* RuAl [Pm-3m], in biaxial tension in (110), equal strains in the plane, free along its normal: r²SCAN (remark: run without spin, though a magnetic state lies lower at the highest stress; past the first instability in r2SCAN) elastic strain energy per atom under a biaxial strain of 8% 173.7 meV/atom, elastic strain energy per atom under a biaxial strain of 10% 251.9 meV/atom, elastic strain energy per atom under a biaxial strain of 11.1% 296.9 meV/atom, elastic strain energy per atom under a biaxial strain of 12% 333.0 meV/atom, elastic strain energy per atom under a biaxial strain of 13% 372.7 meV/atom, elastic strain energy per atom under a biaxial strain of 14% 410.4 meV/atom
* WSi2 (tungsten silicide), ledge along [1-11] on the (110)-oriented surface, C11b structure, unreconstructed, one layer high, from the vicinal (2 1 -1) surface with terraces 5.9 Å wide, second lowest-energy edge termination in PBEsol at midway chemical potentials, whose least coordinated atom is Si with 5 neighbours, with 1 more Si atom per period than the crystal and its terraces would have: GGA-PBEsol reduction in step energy per period due to relaxation 116 meV, broken-bond count per step-edge repeat length (terrace contribution subtracted, neighbour cut-off 3.13 Å) 4, translational period parallel to the ledge 4.52 Å, ledge height 2.27 Å
* HNEtMe adsorbed on Si(100)-(2×1), with one H on each dimer atom, non-dissociative adsorption, θ = 0.85 nm⁻²: r2SCAN+rVV10 min. nonbonded d(H···H), adsorbate-surface 2.24 Å
* the gas-phase dissociation AuCl3 → AuCl2 + Cl: CCSD(T)//ωB97X-D3(BJ) (remark: not checked against measurements) BDE at 0 K 1.31 eV
* a-InGaZnO4 cooled at a rate of 270 × 10¹² K/s, In atom (with a share of the trapped electrons; neighbours O at 2.05, 2.13, 2.26 and 2.32 Å; nearest metal In at 2.76 Å; 2.5 Å from the defect) at interstitial H (charge -1; as a hydroxyl; nearest metals In at 2.5 Å, In at 2.5 Å, In at 2.8 Å, Zn at 2.8 Å and In at 3.0 Å): r²SCAN (remark: such values missed their lab check, which had only other elements; a learned potential made the glass; metals trap two of the electrons, and in HSE06 such forms are almost never as stable as charge +1) ¹¹⁵In C_Q 271 MHz, asymmetry parameter of the nuclear quadrupole interaction 0.84
* amorphous Si3N4 with 4.3 NH2 and 4.3 NH per nm², reaction Mo(CO)6 → Mo(CO)5* + CO at a full inhibitor layer of acetic acid (bound by AcOH + NH2* → C2H3O2* + NH3; 4.3 per nm²), less one molecule per cell,, 1.16 nm² cell: ωB97M-V//r2SCAN+rVV10 (remark: not checked against measurements; its edge-sharing tetrahedra may be unusually reactive; one patch of a glass that a learned potential made; the slab has a lower form) transition-state energy referenced to the reactants at infinite separation 0.46 eV, barrier height measured from the adsorbed state 1.13 eV, change in transition-state energy on inhibition, inhibited minus uninhibited, most favourable site on each surface -0.11 eV, reaction energy to the adsorbed products, relative to the separated reactants 0.00 eV, reaction energy from the separated reactants to the separated products 0.20 eV
* bixbyite diindium trioxide, V_{O}-V_{In}, charge 0, spin 1/2, on the In site with 6 O at a mean 2.19 Å, about C1 symmetry, nucleus: In with 6 O at 2.11 to 2.22 Å, 4.66 Å from the atom with the most spin: r2SCAN on HSE06 geometries (remark: this charge is never the stable one) ¹¹⁵In nuclear quadrupole coupling constant 174 MHz, N↑ − N↓ in the atom's Voronoi cell 0.000 electrons
* reaction Ru(acac)2(CO)* → Ru(acac)(CO)* + acac* on Ru(10-11), acac: acetylacetonate: harmonic transition-state theory on RPBE//rev-vdW-DF2 (remark: the barrier may be too low, as DFT didn't follow the whole path) lg(k_fwd/s⁻¹) at 200 °C 10.7, lg(k_fwd/s⁻¹) at 300 °C 11.2, lg(k_fwd/s⁻¹) at 400 °C 11.5, lg(k_rev/s⁻¹) at 300 °C, site-normalised, unit coverages 4.6
* tetragonal (P42/nmc) phase of Hf0.5Zr0.5O2 doped with Ga on 6.25% of cation sites, with 1.56% of the O sites vacant for charge compensation, on a (111) polar-phase template at -2% epitaxial strain, in its own energetically favored orientation, one Hf15Zr15Ga2O63 quasirandom configuration: r2SCAN+rVV10 (remark: the tetragonal cell is distorted, and is tetragonal only on average) mean Bader charge on Ga atoms 2.01 e, mean Bader charge on Hf atoms 2.73 e, mean Bader charge on Zr atoms 2.69 e, mean Bader charge on O atoms -1.35 e
* hydroxylated α-cristobalite SiO2(101) (single silanols, 4.9 OH/nm²), band of the skeletal bend at CH bonded to two C and Hf (the lower in wavenumber of 2 such; 2 modes per cell) at the reacting site before the step O-Hf(C5H5)(NMe2)2* → O-HfH(C5H5)(NMe2)* + MeN=CH2 (earlier: HfCp(NMe2)3 binds at O-H and loses NMe2 as HNMe2), simulation cell of 1.6 nm²: r2SCAN+rVV10 relative weight of the specified vibration in the band 78 %
* amorphous In-Ga-Zn-O (In:Ga:Zn = 5:1:3), O atom (neighbours Ga at 1.84 Å (which has 4 O), In at 2.18 Å (6 O), In at 2.20 Å (6 O), Zn at 2.21 Å (4 O)), melt-quench model no. 1, without defects, 1 eV smearing, energy calibration from the experimental ZnO peak position: LAK with a full core hole on r2SCAN geometries (remark: not checked against measurements; a learned potential made the glass) X-ray absorption cross-section σ at O K-edge peak 1 of 2 1.30 Mb, X-ray absorption cross-section σ at the 2nd of 2 O K-edge peaks 0.67 Mb
* splitting of RhCl(CO)2* into co-products RhCl(CO)* and CO* on the (111) face of rhodium: RPBE//rev-vdW-DF2 forward barrier Ea,fwd, referenced to the adsorbed reactant 0.26 eV, ETS relative to the gas-phase reactant -1.66 eV
* P on the Ti site at the (011) twin boundary in C54 TiSi2, 1 solute atom per 1.13 nm², axes chosen with a < b < c: r²SCAN (remark: not checked against measurements) ΔE_seg for the lowest-energy segregation site, bulk TiSi2 substitutional reference (negative = attractive) -0.84 eV
* hydroxylated alpha-phase Al2O3 (0001) with 15.3 × 10¹⁴ bridging OH groups per cm², C atom (in C5H5Mg; bonded to H, 2 C and Mg; one of 5 alike) of the adsorbed product of the step O-H* + MgCp2 → O-Mg(C5H5)* + CpH, surface concentration Γ = 0.73 nm⁻²: HSE06 ΔSCF on r2SCAN+rVV10 geometries (remark: not checked against measurements; the product may have lower forms) C 1s CLS (zero at C attached to H, 2 C and Mg in gas-phase Mg(Cp)2) -1.82 eV
* Ni in place of one Si atom in the top plane of the Ni/Si-terminated NiSi(111) surface, axes b < a < c, Ni relaxes off the site: r2SCAN+rVV10 on rescaled rev-vdW-DF2 geometries (remark: the same calculation in rev-vdW-DF2 missed its lab check on pure metals; a host atom moved far off its site) E_sub (Ni replacing Si, vs. solid Si and FM solid Ni) 0.91 eV, segregation energy ΔE_seg referenced to a like site 4.9 Å beneath the surface (negative values favour this site) -0.68 eV
* tetragonal lead(II) titanate [P4mm, #99], point defect Cr_{i}, atoms exchanged with reservoirs of the pure elements: rev-vdW-DF2 with HSE06 band edges (remark: a lower state may be missing; not checked against measurements) defect formation energy at mid-gap 0.39 eV, stable charge state q at midgap EF 2 e